Computed values

When PdIn (C2/m) is calculated with DFT-r2SCAN, the minimum distance from Pd to any other atom is 2.681 Å.
We ran r2SCAN+rVV10 on PdSnSe₄ (C2/m) (initial symmetry P1̄) and found that its minimum distance from Pd to any other atom is 2.528 Å.
We ran DFT-r2SCAN on FePdNi (C2/m) and found that its minimum distance from Pd to any other atom is 2.562 Å.